## TiSnBr6 (C2/m, monoclinic)
PET-OMat-S+D3(BJ) (machine-learned potential) results
remark: without LO-TO splitting
top zone-centre optical mode: 239 cm^-1